Calculated properties

formula; method; result
cubic HfO2(111) grown on Li2CeP2(0001); r2SCAN+rVV10; "interfacial work of separation 0.58 J/m^2; minimum atom–atom distance between film and substrate 1.89 Å; interface dipole 0.37 eV"
film of Cr(110) on InTaO4(010); r2SCAN+rVV10; metal–substrate distance 1.26 Å
ZnSe2(100)/Mg3Nb6O11(01-12) heterostructure; r2SCAN+rVV10 with HSE06 band edges; "valence band offset (ZnSe2 relative to Mg3Nb6O11) -0.17 eV; conduction band offset (ZnSe2 relative to Mg3Nb6O11) 0.30 eV"
TaN(10-10) [P-6m2] grown on SnSe(010) [Cmcm]; r2SCAN+rVV10; "minimum atom–atom distance between film and substrate 2.97 Å; interface dipole 0.93 eV"